Calculated properties

Compound; System; Method; Remark; Initial-state chemical shift of the In 1s binding energy from its mean in the defect-free film [eV]; Defect-induced initial-state shift in the In 1s binding energy of the same atom [eV]
amorphous InGaZnO4 of low density (4.75 g/cm³); "In atom (bonded to 5 O; 3.20 Å from the defect) at interstitial H (charge +1; as a hydroxyl; nearest metals Ga at 2.4 Å, Ga at 2.6 Å, Zn at 2.7 Å, Zn at 2.9 Å and In at 3.2 Å)"; r²SCAN; "not checked against measurements; a learned potential made the glass; without the cell's charged background, about 0.2 eV higher per unit of positive charge; with the core hole its sign may differ"; 0.01; 0.17